First-principles data

- CuFeO3 in C2/m, no. 12: r2SCAN+U modulus of rigidity (G) 79 GPa, tensile modulus 203 GPa
- CaV2O4 in P21/c, no. 14: r2SCAN+U with the gap of HSE06, with independent particles thin-film extinction coefficient (k) at λ = 365 nm 0.28, film n at 365 nm 2.22
- LaZr9O20 in P1, no. 1: r2SCAN minimum optical vibrational frequency 90 cm^-1
- Hf3Sn in P63/mmc: r2SCAN enthalpy of formation -0.25 eV atom⁻¹